We ran r2SCAN+rVV10 on one Ir atom adsorbed on the Cu(110) slab with an applied equibiaxial tensile strain of 3% and found that its distance to the nearest Cu atom (at the easiest hop's saddle) is 2.37 Å, its height above the clean surface's outermost atom (at the easiest hop's saddle) is 1.03 Å, its Bader charge (at the easiest hop's saddle) is -0.57 e and its magnitude of its Hirshfeld spin moment (at the easiest hop's saddle) is 0.14 μB.